First-principles data

When Cs6Tl2Pb3Sn4 intermetallic in P1 is calculated with DFT (r2SCAN), the atomic volume is 51.3 Å³/atom.

We ran DFT (r2SCAN) on Si3As4O12 in R3 and found that its mass per unit volume is 3.06 g/cm3, its E_compound − E_competing phases is 63 meV atom⁻¹ and its E_coh is 5.17 eV atom⁻¹.

When LiAuO2 (lithium gold oxide) in Pmna is calculated with hybrid DFT (HSE06), the atomic volume is 11.9 Å³/atom.

We ran r2SCAN+U on Mn7O6Cl2 in P2 and found that its heat of formation is -1.82 eV atom⁻¹.

When CoFeSeS3 in Pm (spin-paired calculation) is calculated with DFT (r2SCAN), the heat of formation is -0.36 eV atom⁻¹.

We ran r2SCAN with spin-orbit coupling on Tl2AgGaF6 (thallium silver gallium fluoride) in Fm-3m and found that its electronic band gap Eg at the r²SCAN+SOC level is 3.02 eV.

When UTc2Al intermetallic in Fm-3m is calculated with DFT (PBE), the maximum atomic magnetic moment μ_max is 0.65 μB, the magnetisation μ0M is 0.00 T, the absolute DOS spin polarization at EF is 0.0 % and the FM stabilisation energy against the most favourable competing order is -2 meV per magnetic atom.

We ran r2SCAN+U on LiCr3O8 in C2/m and found that its mass per unit volume is 3.44 g/cm3 and its E_compound − E_competing phases is -14 meV atom⁻¹.

When FeScAs2O8 in P2/m is calculated with r2SCAN+U, the maximum atomic magnetic moment μ_max is 3.98 μB, the magnetisation μ0M is 0.00 T and the FM stabilisation energy against the most favourable competing order is -9.1 meV per magnetic atom.

We ran DFT (r2SCAN) on Mn2OsO6 (manganese osmium oxide) in C2 and found that its mass per unit volume is 7.25 g/cm3 and its E_coh is 5.15 eV atom⁻¹.

When TlVF4 in P21/m is calculated with r2SCAN+U, the maximum atomic magnetic moment μ_max is 1.51 μB, the magnetisation μ0M is 0.00 T and the FM stabilisation energy against the most favourable competing order is -16 meV per magnetic atom.

When NaSbSe2 in C2/c is calculated with DD-r2SCANH with spin-orbit coupling, the DD-r2SCANH minimum direct gap minus fundamental gap is 0.02 eV.